Computed values

At the HISS level, nitrogen substituting for oxygen in amorphous indium gallium zinc oxide (In:Ga:Zn = 1:3:2) (for E_F at the conduction band minimum and ½N2 and ½O2 reservoirs, at the oxygen site formerly bound to gallium at 1.82 and 1.83 Å and zinc at 1.99 Å) (remark: a learned potential made the glass; not checked against measurements, and a related check on crystals missed; one site in one model) shows an E_form, charge state +1 of 6.71 eV and an E_form, charge state -1 of 3.28 eV.
According to HISS, interstitial F in amorphous Ga-Zn oxide (Ga:Zn = 1:1) (at a site where it rests at charge -1 as a fluoride ion, with F bonded to Zn at 1.95 Å, Zn at 1.97 Å, Zn at 2.43 Å, Fermi level at the conduction band minimum, against ½F2) (remark: a learned potential made the glass; not checked against measurements; one site in one model) has an E_form, charge state -1 of -4.68 eV.
According to optB88-vdW//rev-vdW-DF2, NH2NH adsorbed on Mo(110) with a precoverage of 7.1 NH nm⁻² (A = 1.12 nm²) (remark: the same calculation in rev-vdW-DF2 missed its lab check on clean surfaces; the layer rearranges into a lower form than its reference; the layer has a lower arrangement that the search missed; the search may have missed a lower arrangement of the layer) has an energy of formation from NH3(g) and H2(g) of 0.17 eV and an E_ads − E_ads(clean surface), positive if weaker of 0.58 eV.
At the rev-vdW-DF2 level, CH2CHCC on Mo/N-terminated β-Mo2N(001) (remark: this method missed its lab check; the program warned about an electronic state) shows an energy of formation from CH4(g) and H2(g) of 3.69 eV.
At the rev-vdW-DF2 level, SiH2OC(CH3)(CHC(CH3)(O))(ads) on Rh(211) (remark: this method missed its lab check; some starts fell apart, so it may be short-lived) shows a ΔE_form (ref. CH4(g), H2O(g), SiH4(g), H2(g)) of 1.40 eV.
At the HISS level, one C atom replacing Si in the vicinity of the SiO2/4H-SiC(1-100) interface (5.5 Å into the 4H-SiC from interface 1, at a site bonded to 4 C, Fermi level at the VBM of 4H-SiC, against graphite and Si) (remark: one site in one model; not checked against measurements) shows an E_form(q = 0) of 4.12 eV.
At the HSE06 (relaxed in HSE06) level, an interstitial N2 molecule in amorphous In-Ga-Zn oxide (In:Ga:Zn = 1:1:2) (at a site beside a void where it rests at charge 0 as an N2 molecule, with N bonded to no metal, and N bonded to no metal, Fermi level at the conduction band minimum, against N2 gas) (remark: a learned potential made the glass; not checked against measurements; without dispersion; one site in one model) shows an E_form, charge state 0 of 1.14 eV.
At the optB88-vdW//rev-vdW-DF2 level, CHNH2 adsorbed on the Co/Si termination of CoSi(100) (remark: the same calculation in rev-vdW-DF2 missed its lab check) shows a ΔE_f (vs. CH4(g), NH3(g), H2(g)) of 0.75 eV.
At the HSE06 level, nitrogen substituting for oxygen in amorphous indium gallium zinc oxide (In:Ga:Zn = 2:1:3) (E_F at CBM, vs. ½N2 and ½O2, original O-site coordination: 1 Ga (1.78 Å) + 2 Zn (1.88, 1.97 Å)) (remark: a learned potential made the glass; not checked against measurements, and a related check on crystals missed; a single hole may be bound too weakly; one site in one model) shows an E_form, charge state 0 of 4.41 eV.
According to rev-vdW-DF2, Ru(CH3CH) on Ru(0001) (remark: this method missed its lab check) has a formation energy E_f with respect to solid ruthenium and gaseous CH4 and H2 of 2.44 eV.
According to HSE06, Cl-doped amorphous In-Zn-O (one Cl_O, In:Zn = 5:1) (O site, d(In–O) = 2.04, 2.11, 2.15 Å in the defect-free cell, E_F = E_CBM, chemical potentials from ½Cl2 and ½O2) (remark: a learned potential made the glass; not checked against measurements; one site in one model; includes a lasting rearrangement of the glass) has an E_form, charge state -1 of 3.85 eV.
At the RPBE//rev-vdW-DF2 level, Ni(cyclo[C(CHCH3)CHCHCHCH]) adsorbed on Al/Ni-terminated NiAl(110) precovered with 2.1 I per nm² (A = 0.94 nm²) (remark: the same calculation in rev-vdW-DF2 missed its lab check on clean surfaces) shows a formation energy E_f with respect to solid nickel and gaseous CH4 and H2 of 8.89 eV and an E_ads − E_ads(clean surface), positive if weaker of 0.09 eV.